the reaction SiH3N(CH3)2* → N(CH3)2* + SiH3* on Si-terminated C54-TiSi2(111) precovered with 5.9 I per nm², 1.36 nm² cell / r2SCAN+rVV10//rev-vdW-DF2 (remark: the same calculation in rev-vdW-DF2 missed its lab check on clean surfaces' barriers; the layer has a lower arrangement that the search missed; the surface itself rearranges; it binds differently on the clean surface; the clean surface's value is doubtful) / transition-state destabilization relative to the clean surface, both energies referenced to the gas (positive = less stable) 0.84 eV
In2O3 (Ia-3) with Mn on 3.12% of the In sites (9.5×10²⁰ cm⁻³), periodic array of neutral dopants, site beside 6 O, at the undoped r2SCAN lattice, site symmetry 2, no spin-orbit coupling / LAK on r2SCAN geometries (remark: not checked against measurements; another form is close in energy, and other methods may prefer it; one dopant per cell can't show mixed charge states) / ratio of free-carrier concentration in the host bands to dopant concentration 0.00
(111) surface of SrF$_{2}$, reaction Sr* + F* + CF3COOH(g) → Sr(CF3COO)* + HF(g) at a top Sr atom (originally bonded to 7 F), in-plane supercell area: 1.29 nm2 / RPBE//r2SCAN+rVV10 (remark: not checked against measurements) / ligand uptake energy (negative = exothermic) 0.33 eV
amorphous Ga-Zn oxide (Ga:Zn = 1:1), O atom (bonded to 2 Ga and 2 Zn; 2.88 Å from the defect) at interstitial H (charge -1; as a hydroxyl; nearest metals Zn at 2.5 Å, Zn at 2.6 Å, Zn at 3.0 Å, Ga at 3.0 Å and Zn at 3.2 Å) / r²SCAN (remark: not checked against measurements; a learned potential made the glass; metals trap two of the electrons; without the cell's charged background, about 0.2 eV higher per unit of positive charge; with the core hole its sign may differ) / initial-state O 1s core-level binding energy shift relative to the O average in the defect-free film 0.42 eV / initial-state O 1s core-level shift (CLS) from the same atom's binding energy in the pristine structure -0.13 eV
ordered Ga$_{0.5}$Al$_{0.5}$Sb (P-4m2), cobalt atom occupying a gallium lattice site, chemically ordered alloy / r2SCAN+rVV10 / no. of unpaired electrons for defect charge 0 2 / no. of unpaired electrons for defect charge -1 3 / local magnetic moment on the Co atom in charge state 0, within its PAW sphere 1.99 μB / local magnetic moment on the Co atom in charge state -1, within its PAW sphere 2.15 μB
c-silicon, substitutional bismuth impurity next to a substitutional bismuth impurity, M$_{tot}$ = 0 μ_B at q = +2, M$_{tot}$ = 1 μ_B at q = +1 / DD-r2SCAN (remark: one charge is never the lowest (negative U); the pair isn't bound at some charges; such values missed their lab check) / emission FWHM at 0 K for electron capture in charge state +2 0.03 eV / PL band width W(0 K) for hole capture by the +1 state 0.05 eV
wet chemical oxidation of the Si-Si bond of Si(SiH$_{3}$)(OH)$_{2}$-SiH$_{3}$ (Si cluster model) with aqueous Cl$_{2}$, 3 additional explicit water molecules, 1 M etchant, single-step oxidation / LC-ωPBE-D3(BJ)/SMD//B3LYP-D4 (remark: this method missed its lab check; the change with temperature is unreliable) / log10 of the pseudo-first-order Eyring rate constant per bond in s⁻¹ at 80 °C and 1 mol/L etchant -0.5
Ta impurity at the bcc W Σ9 (114)[1-10] symmetric tilt GB, substituted for W, areal solute concentration 2.35 atoms/nm² / PBEsol + Landauer transport (remark: the same calculation in r2SCAN missed its lab check on pure metals' clean boundaries; may not be converged) / solute contribution to the specific grain boundary resistance -0.050 fΩ m² / area-normalized resistance 1.17 fΩ m² / mean reflection coefficient for electrons 52.7 % / Landauer conductance per unit area 0.4496 ×10¹⁵ S/m²
one Hf_Ti substitutional defect at 2.2 Å depth under the TiN(100) surface / BEEF-vdW on rescaled rev-vdW-DF2 geometries (remark: the same calculation in rev-vdW-DF2 missed its lab check on pure metals) / reaction energy ΔE for host + Hf(s) → Hf-substituted host + Ti(s) 0.45 eV / segregation energy E$_{seg}$ with respect to the same type of site at a depth of 4.2 Å (negative if this site is favoured) 0.24 eV
monoclinic gallium(III) oxide, magnesium atom occupying a gallium lattice site next to an indium atom occupying a gallium lattice site, charge +1, spin 1, on the Ga site with 6 O at a mean 2.00 Å and the Ga site with 6 O at a mean 2.00 Å, about C1 symmetry, nucleus: O with 2 Ga at 1.91 to 2.10 Å and 1 Mg at 2.12 Å, 3.17 Å from the atom with the most spin / HSE06 / principal component of A(¹⁷O) with the smallest absolute value 37.7 MHz / intermediate-magnitude principal value of the ¹⁷O hyperfine tensor 38.8 MHz / principal component of A(¹⁷O) with the largest absolute value -156 MHz / core spin-polarisation contribution to A$_{iso}$(¹⁷O) 55.0 MHz
ligand-loss step Ru(cyclo[CH$_{2}$CHCHCHCHCH])(ad) → cyclo[CH$_{2}$CHCHCHCHCH](ad) + Ru(ad) on the Al/Ru-terminated (110) facet of RuAl / RPBE//rev-vdW-DF2 (remark: an adsorbate's ring lies on the surface, and has nearly left its metal; DFT didn't follow the whole path; further bonds break past the saddle) / forward barrier E$_{a}$,fwd, referenced to the adsorbed reactant 1.34 eV
S on an Al site at the Al-terminated θ-CuAl$_{2}$(001)/Ta-terminated WC-type TaN(0001) coincidence interface, one solute atom per 1.08 nm², with TaN strained 0.1% and -3.7% to fit a 3:15 surface-cell match at 15° rotation / r²SCAN (remark: not checked against measurements; an idealized interface, with no sites tried inside the TaN) / lowest segregation energy, referenced to a substitutional site in bulk CuAl$_{2}$ (negative values favour segregation) -0.78 eV
β-silicon nitride (P6$_{3}$/m), germanium atom occupying a silicon lattice site next to a carbon atom occupying a silicon lattice site, total magnetic moment 0 μB for q = -2 and 1 μB for q = -3, metastable configuration at q = -2 / r²SCAN (remark: one charge is never the lowest (negative U); one vibration describes it poorly; from an extrapolated curve; such barriers missed their lab check, and real ones can be far lower) / Marcus barrier for electron capture in charge state -2 0.29 eV
ordered Hf$_{0.5}$Zr$_{0.5}$O$_{2}$ (Pc), hydrogen interstitial next to a lanthanum atom occupying a hafnium lattice site, polar orthorhombic phase, Hf and Zr in alternate (001) planes, charge +1, spin 1/2, about C1 symmetry, nucleus: La with 8 O at 2.30 to 2.94 Å and 1 H at 2.92 Å, part of the defect, 2.31 Å from the atom with the most spin / PBEsol on HSE06 geometries (remark: a lower, rearranged state exists) / N↑ − N↓ in the atom's Voronoi cell 0.035 electrons
second intermediate (Int2) for HF$_{2}$⁻ attack on Si(GeH$_{3}$)(OH)$_{2}$-GeH$_{3}$ (a cluster representing SiGe) leading to Si–Ge bond rupture in water, 6 further explicit waters, etchant at 1 mol/L, associative path; at this point: with the bond broken and a new group on the center / ωB97M-V/SMD//B3LYP-D4 / partial charge on the central Si from IAO population analysis 1.60 e / leaving-germanium IAO charge -0.35 e / Si–F Wiberg index for the newly created bond 0.61
the third intermediate in the aqueous cleavage of the B-O bond of B(OH)2-OSi(OH)3 (a cluster model of borosilicate glass) by water, 6 further explicit waters, in pure water, associative path; at this point: adduct / B3LYP-D4/C-PCM / B-O bond distance (bond to the leaving group) 1.675 Å
cubic cadmium telluride, tellurium divacancy, charge 0, atom: Te with 4 Cd at 2.81 to 2.99 Å, 4.5 Å from the defect / r2SCAN ΔSCF (remark: such values missed their lab check, which had only other elements) / change in tellurium 3d binding energy from its perfect-crystal value -0.22 eV / initial-state Te 3d binding-energy shift with respect to the pristine crystal -0.18 eV / final-state relaxation contribution to the Te 3d BE shift from the perfect-lattice value -0.04 eV
Si$_{2}$H$_{6}$ on Ru(0001) with 5.9 preadsorbed Cl atoms per nm², periodic surface cell of 1.02 square nanometres / rev-vdW-DF2 (remark: this method missed its lab check on clean surfaces; an adsorbate has partly split; it may split as it lands) / adsorption energy ΔE$_{ads}$ (exothermic negative) -2.77 eV
reaction Ti(CH3CH(CH3)O)2* → Ti(CH3CH(CH2)O)(CH3CH(CH3)O)* + H* on Si/Ti-terminated Ti5Si3(0001) / harmonic transition-state theory on rev-vdW-DF2 (remark: this method missed its lab check on barriers; the program warned about an electronic state) / log10 k$_{f}$(200 °C) in s⁻¹ 8.2 / log10 k$_{f}$(300 °C) in s⁻¹ 8.9 / log10 k$_{f}$(400 °C) in s⁻¹ 9.3 / log10(k$_{rev}$/s⁻¹) at 300 °C, per site at unit coverages -4.9
interstitial H near the interface of amorphous La2O3 on amorphous HfO2, 2.6 Å into the amorphous HfO2 from interface 1, bonded to 1 O at charge +1, bonded to 1 Hf + 2 La at charge -1 / HSE06 (remark: one site in one model; its depth differs with its charge) / M$_{tot}$ (spin) for charge state -1 0.00 μB / nearest-neighbour distance of the H atom (H–Hf), q = -1 2.073 Å / net atomic charge on the H atom from IAO population analysis, charge state -1 -0.28 e
amorphous In-Ga-O with In:Ga = 1:1, Ga atom (bonded to 4 O; 2.34 Å from the defect) at an O vacancy (charge +2; the missing O was bonded to 3 Ga; nearest metals Ga at 2.0 Å, Ga at 2.2 Å, Ga at 2.3 Å, Ga at 3.2 Å and In at 3.5 Å) / r²SCAN (remark: not checked against measurements; a learned potential made the glass; without the cell's charged background, about 0.2 eV higher per unit of positive charge; with the core hole its sign may differ) / initial-state Ga 1s core-level binding energy shift relative to the Ga average in the defect-free film 0.32 eV / initial-state Ga 1s core-level shift (CLS) from the same atom's binding energy in the pristine structure 0.25 eV
zinc blende Si$_{0.5}$Ge$_{0.5}$, chromium atom occupying a silicon lattice site, an ordered alloy, charge -1, spin 3/2, about C3v symmetry, nucleus: Si with 4 Ge at 2.40 Å, 7.85 Å from the atom with the most spin, mean of 6 alike / HSE06 (remark: may be spin-contaminated; the isotropic part lacks core polarization) / eigenvalue of A(²⁹Si) closest to zero 1.42 MHz / intermediate-magnitude principal value of the ²⁹Si hyperfine tensor 1.43 MHz / largest-magnitude principal value of the ²⁹Si hyperfine tensor 2.53 MHz
protolysis transition state (ReCl$_{5}$ + (CH$_{3}$)$_{3}$CNH$_{2}$ → Re((CH$_{3}$)$_{3}$CNH)Cl$_{4}$ + HCl, gas phase), along the triplet reaction coordinate / ωB97X-V / imaginary-mode wavenumber (magnitude) 911 cm⁻¹ / q$_{Hirshfeld}$ (first reactant fragment) -0.15 e / fragment spin population of reactant 1 1.98
Mg_Ni at the NiAl(110)/α-quartz SiO$_{2}$(0001) coincidence interface with O-terminated SiO$_{2}$, one solute atom per 1.74 nm², with SiO$_{2}$ strained 2.9% and 0.8% to fit a 15:8 surface-cell match at 30° rotation / GGA-PBEsol (remark: not checked against measurements; an idealized interface, with no sites tried inside the SiO2; the partner has distorted; the solute relaxes over 1 Å off that site) / lowest segregation energy, referenced to a substitutional site in bulk NiAl (negative values favour segregation) -3.17 eV